Calculated properties

At the r²SCAN level, Co₂Mo₂Zr₃Si₂ (P4/nmm) shows a theoretical E_gap of 0.0 eV.